First-principles data

When Cs2HF [R-3m] is calculated with r2SCAN+rVV10, the E_form is -1.6 eV per atom.
When CoV2S6 [C2/m] is calculated with r2SCAN+rVV10, the minimum Co–S interatomic distance is 2.18 Å and the minimum V–S interatomic distance is 2.36 Å.
When MgAg6Al2 [P42/mnm] is calculated with r2SCAN, the volume-normalised absorption cross-section of a small spherical particle in water over 400–700 nm is 17 μm²/μm³ and the volume-normalised absorption cross-section of a small spherical particle in water over 700–1350 nm is 3.6 μm²/μm³.
We ran r2SCAN+rVV10 on LaYS3 (lanthanum yttrium sulfide) [P21/m] and found that its elastic modulus c11 is 123 GPa, its elastic modulus c12 is 50.7 GPa, its elastic modulus c13 is 54.3 GPa, its elastic modulus c22 is 143 GPa, its elastic modulus c23 is 42.0 GPa and its elastic modulus c33 is 112 GPa.
We ran r2SCAN+U on USnCl6 [P-31c] and found that its E_form is -1.7 eV per atom.
We ran r2SCAN on 119Sn Mössbauer spectroscopy of Au4SnSb3 [Imm2] and found that its isomeric shift of Sn referred to CaSnO3 or SnO2 is 2.63 mm/s, its nuclear quadrupole splitting of Sn is -0.38 mm/s, its electric field gradient Vzz at Sn is 4.53 ×10²¹ V/m² and its quadrupole asymmetry parameter for tin is 0.11.
We ran r2SCAN on YScAgAu [F-43m] and found that its wavelength of the reflectance dip is 460 nm and its reflectance at the local minimum of the reflection spectrum is 19 %.
We ran r2SCAN on La4SiN2 [Cmcm] and found that its plasma frequency is 2.37 eV, its Fermi-surface rms average of vF is 3.09 ×10⁵ m/s, its resistivity–mean free path product (ρλ) is 28.6 ×10⁻¹⁶ Ω m², its minimum plasma frequency is 1.68 eV, its maximum plasma frequency is 3.24 eV and its product of resistivity and electron mean free path along the most favourable axis is 16.5 ×10⁻¹⁶ Ω m².